Computed values

According to HSE, MoRh [Amm2] has an electronic DOS in a window of about ±0.4 eV centered on the Fermi energy of 0.531 states/eV per atom.
According to GGA-PBEsol, orthorhombic TaPt₆Pb [Amm2] has an electronic DOS in a window of about ±0.4 eV centered on the Fermi energy of 0.525 states/eV per atom and a ΔE vs. P4/mmm order of 16.95 meV atom⁻¹.